Computed values

We ran rigid-ion Morse (force field) on hexagonal Gd2O3 (No. 164) and found that its minimum optical phonon frequency ω_min at the Γ point (imaginary modes negative) is 89.08 1/cm.